First-principles data

Q: What does DFT (r2SCAN) give for CaSn(CO3)2 in Pbca?
A: The cell volume per atom is 13 Å3/atom.

Q: What does DFT (r2SCAN) give for Ir₄Ge₃ in P2₁/m?
A: The cell volume per atom is 16 Å3/atom.

Task: estimate the vdW-DF-cx result for PdS2O7 in P21/c.
Answer: cell volume per atom 16 Å3/atom

Q: What does DFT (r2SCAN) give for Ta2Mn3Al in R-3m?
A: The cell volume per atom is 14 Å3/atom.